First-principles data

InAuO (Cmme), at 9 GPa
functional: GGA-PBE
density of states within about 0.2 eV of the Fermi level: 0.114 states/eV per atom

Ag3Sn (Pm-3m), on the lattice of Pt3Sn
functional: GGA-PBEsol
density of states within about 0.2 eV of the Fermi level: 0.262 states/eV per atom
mean Fermi velocity: 12.41 10⁵ m/s

PbSnSe3, sheet, +2.4% uniaxial strain in its plane, at right angles to a shortest lattice vector, other dimensions held
functional: rev-vdW-DF2
remark: doubtful
work function: 5.94 eV

TiTaGe2Si2 (F222), +1.6% biaxial strain in the (001) plane, other dimensions held
functional: DFT-LDA
density of states within about 0.2 eV of the Fermi level: 0.300 states/eV per atom
energy relative to the unstrained cell: 8.155 meV/atom
mean in-plane stress, positive in tension: 5.367 GPa

ScNi6AsP3 (P-6m2), +2.4% uniaxial strain along [0001]
functional: WC
density of states within about 0.4 eV of the Fermi level: 0.538 states/eV per atom
energy relative to the unstrained cell: 4.141 meV/atom
uniaxial stress, positive in tension: 4.618 GPa

In2GaAl4P7 (Imm2)
functional: MACE-MPA-0 (machine-learned potential)
remark: without LO-TO splitting
highest zone-center phonon frequency: 430 cm⁻¹

Ti3NbN4 (R-3m)
functional: PET-OMat-S (machine-learned potential)
formation energy: -1.57 eV per atom

Nb2VRe (P2/m)
functional: GGA-PBEsol
lattice constant a: 2.755 Å
lattice constant b: 4.424 Å
lattice constant c: 5.178 Å
density: 11.32 g/cm³
mean distance to the nearest neighbour: 2.695 Å
β of the conventional cell: 100.6 °

Ba2ZrSnO6 (P4/mmm)
functional: MACE-MPA-0 (machine-learned potential)
shear modulus (Hill average): 82.98 GPa
Young's modulus (Hill average): 207.5 GPa
elastic constant C11: 250.3 GPa
elastic constant C12: 91.18 GPa
elastic constant C13: 77.96 GPa
elastic constant C33: 251.9 GPa

Sb2Se2Te, sheet
functional: HSE06@PBE
theoretical band gap: 1.23 eV

LaH2F (P6/mmm), +0.8% uniaxial strain along [11-20]
functional: GGA-PBEsol
volume: 17.2 Å³ per atom

CdI2-type MgBr2 (P-3m1), +1% biaxial strain in the (0001) plane
functional: HSE06@PBE
theoretical smallest direct gap: 5.410 eV
experiment: unstrained MgBr2 (P-3m1): band gap = 8.2 eV

TaWN2 (Pmm2), +3% biaxial strain in the (010) plane
functional: GGA-PBE
lowest optical phonon at the zone centre (negative if imaginary): 97.70 cm⁻¹

Al4Se3S (P3m1)
functional: TPSS
mean electron effective mass: 0.74 electron masses

SrO (P4/nmm)
functional: rev-vdW-DF2
remark: doubtful: the cell is unstable against strain in DFT
elastic constant C11: -30.81 GPa
elastic constant C12: 253.3 GPa
elastic constant C13: -13.43 GPa
elastic constant C33: 73.50 GPa
elastic constant C44: 4.50 GPa
shear modulus (Hill average): 32.67 GPa
experiment: SrO (rock salt, Fm-3m): shear modulus = 58.72 GPa (single crystal, 300 K, Hill average from single-crystal constants, ultrasonic pulse)

Pb2Hg2S3Se (P3m1), at 3 GPa
functional: GGA-PBEsol
change in volume: -6.275 %

MgPb2S2Se (Immm), -1.2% biaxial strain in the (001) plane
functional: revPBE
volume: 25.1 Å³ per atom

HfNb2N3 (I4/mmm), on the lattice of HfZr2N3
functional: GGA-PBE
mean distance from the Nb site to its 6 nearest neighbours: 2.311 Å

calcium hydride (P42/mnm), at 16 GPa
functional: GGA-PBEsol
lowest optical phonon at the zone centre (negative if imaginary): -625.9 cm⁻¹

HfNF (F-43m)
functional: rSCAN
mean electron effective mass: 1.16 electron masses

Co2ZrSnH6 (Amm2), no spin
functional: r²SCAN
density of states within about 0.2 eV of the Fermi level: 0.455 states/eV per atom

WSnMo2S8 (P-6m2)
functional: rev-vdW-DF2
volume: 18.9 Å³ per atom

NaLiTa2O6 (Cmmm)
functional: GGA-PBE
volume: 11.9 Å³ per atom

palladium silicide (Fm-3m), +1% biaxial strain in the (001) plane
functional: GGA-PBE
lowest optical phonon at the zone centre (negative if imaginary): 172.9 cm⁻¹